{"compound": "trigonal HfTaVN3", "space_group": "P3m1, trigonal", "system": "in the HfTaNbN3 lattice", "method": "WC", "electronic DOS in a window of about ±0.2 eV centered on the Fermi energy [states/eV per atom]": 0.620}
{"compound": "rhombohedral TaVSi2", "space_group": "R-3m, rhombohedral", "method": "PET-MAD-S 1.6 (machine-learned potential)", "atomic volume [Å3/atom]": 15.5}
{"compound": "tetragonal TeO2Br2", "space_group": "P4/mmm, tetragonal", "method": "r2SCAN+D3(BJ)", "crystal density [g/cc]": 4.452, "avg. NN distance rNN [angstrom]": 2.153, "lattice parameter a [angstrom]": 3.823, "c lattice constant [angstrom]": 8.150, "Br-site bond distance averaged over the first neighbor shell [angstrom]": 2.516}
{"compound": "orthorhombic HfNi2Ru4Zn", "space_group": "Amm2, orthorhombic", "system": "biaxial ε∥ = -2.25%, (001) plane", "method": "HSEsol", "electronic DOS in a window of about ±0.2 eV centered on the Fermi energy [states/eV per atom]": 0.619, "strain energy per atom [meV per atom]": 14.60, "mean biaxial stress (tension positive) [GPa]": -8.253}
{"compound": "rhombohedral BaCoNi3O8", "space_group": "R-3m, rhombohedral", "method": "rev-vdW-DF2", "net spin moment [μ_B/atom]": 0.07}
{"compound": "MoNi2Si2", "space_group": "I4/mmm", "method": "r2SCAN meta-GGA", "atomic volume [Å3/atom]": 12.3}
{"compound": "tetragonal HfZr3O8", "space_group": "P-4m2, tetragonal", "method": "DFT (PBEsol)", "formation energy per atom [eV per atom]": -3.57}
{"compound": "orthorhombic C2H3P", "space_group": "Cmc21, orthorhombic", "method": "vdW-DF-C09", "lowest optical-branch frequency at the BZ center (negative for an imaginary mode) [1/cm]": 85.64}
{"compound": "orthorhombic CaNi5AlGa", "space_group": "Cmcm, orthorhombic", "method": "r2SCAN meta-GGA", "formation energy per atom [eV per atom]": -0.20}
{"compound": "trigonal Yb2O2S", "space_group": "P-3m1, trigonal", "system": "12 GPa", "method": "SG4", "remark": "4f levels left out", "mh* (harmonic average over directions) [m_e]": 0.859}
{"compound": "monoclinic benzene (C6H6)", "system": "+3% biaxial strain parallel to (001), zero out-of-plane strain", "method": "mTASK", "remark": "doubtful", "mh* (harmonic average over directions) [m_e]": 6.027}
{"compound": "hexagonal TaTiSi", "space_group": "P-62m, hexagonal", "method": "DFT (PBEsol)", "atomic volume [Å3/atom]": 15.4}
{"compound": "orthorhombic TiAl3Cu12", "space_group": "Fmm2, orthorhombic", "system": "+1% uniaxial deformation along [100]", "method": "r2SCAN meta-GGA", "longest Cu–neighbour distance in the first coordination sphere [angstrom]": 2.664, "mean transverse strain ε_trans [%]": -0.234}
{"compound": "rhombohedral MgCd6Te7", "space_group": "R3m, rhombohedral", "system": "in the MgZn6Te7 lattice", "method": "r2SCAN meta-GGA", "avg. NN distance rNN [angstrom]": 2.664, "mean bond length between the Cd site and its 4 nearest neighbours [angstrom]": 2.677}
{"compound": "monoclinic WMoSSe3", "space_group": "Pm, monoclinic", "system": "uniaxial strain ∥ [010]: +1.6%, transverse dimensions constant", "method": "mBJ", "mh* (harmonic average over directions) [m_e]": 0.899}
{"compound": "trigonal ZnHgSeTe", "space_group": "P3m1, trigonal", "method": "HSE06 hybrid DFT", "computed lowest direct band-gap energy E_dir [eV]": 0.182}
{"compound": "rhombohedral Bi8Te3", "space_group": "R-3m, rhombohedral", "system": "biaxial ε∥ = -0.5%, (0001) plane", "method": "DFT (PBEsol)", "strain energy per atom [meV per atom]": 0.374, "mean biaxial stress (tension positive) [GPa]": -0.342}
{"compound": "monoclinic Ni2AgCu2Al5", "space_group": "C2/m, monoclinic", "system": "+2.4% biaxial strain parallel to (010), zero out-of-plane strain", "method": "DFT (PBEsol)", "remark": "doubtful", "strain energy per atom [meV per atom]": 13.60}
{"compound": "chalcopyrite CdGeAs2", "space_group": "I-42d", "system": "at 2 GPa", "method": "HSE06 hybrid DFT", "computed band gap [eV]": 0.66, "measured": "CdGeAs2 (chalcopyrite, I-42d) at ambient pressure: band gap 0.53 eV (298 K)"}
{"compound": "rhombohedral MgHgZn2Te4", "space_group": "R3m, rhombohedral", "method": "MACE-MPA-0+D3(BJ) (machine-learned potential)", "remark": "without LO-TO splitting", "ω_max(Γ) [1/cm]": 264}
{"compound": "orthorhombic SnCl3Br", "space_group": "Pmn21, orthorhombic", "system": "0.5 GPa", "method": "HSE06+D3", "atomic volume [Å3/atom]": 33.6}
{"compound": "ScCd2Zn", "space_group": "Fm-3m", "method": "PET-MAD-S 1.6 (machine-learned potential)", "remark": "without LO-TO splitting", "ω_max(Γ) [1/cm]": 219}
{"compound": "cubic Hf3Pb", "space_group": "Pm-3n, cubic", "method": "SOGGA", "lowest optical-branch frequency at the BZ center (negative for an imaginary mode) [1/cm]": 58.19}
{"compound": "orthorhombic In2Ga2AlSb5", "space_group": "C222, orthorhombic", "method": "DFT (PBEsol)", "remark": "doubtful: it relaxed to a cell whose proportions differ from the given one's by over 8%", "E − E(I-4m2 ordering) [meV per atom]": -0.179}
{"compound": "monoclinic Zn2V2O7", "space_group": "C2/c, monoclinic", "method": "PBE+U", "formation energy per atom [eV per atom]": -2.17}
{"compound": "orthorhombic MgTi3Ir2NiIn2", "space_group": "Amm2, orthorhombic", "method": "rVV10", "electronic DOS in a window of about ±0.2 eV centered on the Fermi energy [states/eV per atom]": 0.535}
{"compound": "C6H12N3OP", "space_group": "R3m", "method": "PBEsol+D3(BJ)", "electron band mass [m_e]": 1.07}
{"compound": "orthorhombic Ta5Al", "space_group": "Cmmm, orthorhombic", "system": "+1.5% uniaxial deformation along [010]", "method": "DFT (PBEsol)", "atomic volume [Å3/atom]": 17.4}
{"compound": "rhombohedral SnS2", "space_group": "R-3m, rhombohedral", "system": "+2.4% uniaxial deformation along [1-100]", "method": "DFT-LDA", "computed band gap [eV]": 0.97, "measured": "unstrained SnS2 (berndtite, P-3m1): band gap 2.1 eV"}
{"compound": "hexagonal Nb6FeBi2", "space_group": "P-62m, hexagonal", "system": "-4.5% biaxial strain parallel to (11-20), zero out-of-plane strain", "method": "DFT-LDA", "computed band gap [eV]": 0.00}
{"compound": "trigonal Hf3S4SeTe", "space_group": "P3m1, trigonal", "system": "biaxial ε∥ = +0.8%, (0001) plane", "method": "DFT-LDA", "electronic DOS in a window of about ±0.2 eV centered on the Fermi energy [states/eV per atom]": 0.202}
{"compound": "tetragonal Pt5Ag4", "space_group": "I4/m, tetragonal", "method": "r2SCAN meta-GGA", "crystal density [g/cc]": 16.11, "avg. NN distance rNN [angstrom]": 2.772, "lattice parameter a [angstrom]": 10.19, "c lattice constant [angstrom]": 2.791, "Pt-site bond distance averaged over the first neighbor shell [angstrom]": 2.806}